Simulation summary

## MgNi4Zn8(111) slab in I4/mmm, spin polarisation off
r²SCAN results
specific surface energy: 1.48 J m-2

## Hf2Pt3(114) slab in I4/mmm
r²SCAN+rVV10 results
specific surface energy: 2.25 J m-2

## LiNiNbO4(110) slab in P4322
r²SCAN results
specific surface energy: 0.70 J m-2

## wurtzite gallium(III) phosphide(21-30) slab in P63mc
r²SCAN+rVV10 results
specific surface energy: 0.96 J m-2
experiment: GaP (zinc-blende, F-43m): surface energy 1.9 J/m² ((110) face)

## spinel magnesium scandium selenide(100) slab in Fd-3m
r²SCAN+rVV10 results
remark: may be polar
specific surface energy: 0.84 J m-2

## Al5C3N(20-21) slab in P63/mmc
r²SCAN results
remark: may be polar
specific surface energy: 2.03 J m-2

## Na(O2)2(102) slab in P2/m
r²SCAN results
specific surface energy: 0.26 J m-2

## BiPdS(110) slab in P213
r²SCAN results
specific surface energy: 0.72 J m-2

## Sb8Te3 in R-3m, (0001) surface
r²SCAN+rVV10 results
specific surface energy: 0.21 J m-2

## C6H5N3 in P21/m, (101) surface
r²SCAN results
specific surface energy: 0.03 J m-2

## Pb16Zn4Ti3GeNb8O48(010) slab in Cm
r²SCAN results
remark: perhaps lowered by a distortion
specific surface energy: 0.99 J m-2

## Ni4Si5(20-29) slab in P63/mmc, spin polarisation off
r²SCAN results
remark: perhaps lowered by a distortion
specific surface energy: 1.63 J m-2

## Cr5Si3 in I4/mcm, (110) surface, no spin
PBEsol results
specific surface energy: 2.61 J m-2

## HfRh6SiP3(21-31) slab in P-6
r²SCAN results
specific surface energy: 1.80 J m-2

## ScIrAl in Pnma, (102) surface
r²SCAN results
specific surface energy: 1.76 J m-2

## CaMgFe2Ti2(PO4)6 in R3, (11-26) surface
r²SCAN+U results
remark: perhaps lowered by a distortion
specific surface energy: 0.81 J m-2

## ordered Hf0.75Ti0.25V2(10-1) slab in Cm
r²SCAN results
specific surface energy: 2.20 J m-2

## BaPdZn(11-24) slab in P63/mmc
LDA results
specific surface energy: 0.76 J m-2

## chalcopyrite magnesium germanium diarsenide(110) slab
r²SCAN results
specific surface energy: 0.67 J m-2

## Mg3Ni2Ga9(011) slab in Immm, spin polarisation off
r²SCAN+rVV10 results
specific surface energy: 1.12 J m-2

## NbCrSi in P-62m, (10-11) surface
r²SCAN results
specific surface energy: 2.45 J m-2

## trisodium vanadate(120) slab in Pmn21
r²SCAN results
specific surface energy: 0.44 J m-2

## Ba15MgZr12Ti4O48(010) slab in Cm
r²SCAN results
specific surface energy: 1.74 J m-2

## Ta8Ru in I4/mmm, (310) surface
r²SCAN+rVV10 results
specific surface energy: 3.29 J m-2